DFT results

With r2SCAN, we obtain for a substitutional H impurity at the O site (H_O) in B-niobium pentoxide (occupying 8f with 2 Nb neighbours at an average 1.94 Å) a nearest-neighbour H–Nb distance, charge state 0 of 1.90 Å and an off-center distance of the H dopant, charge state 0 of 0.10 Å.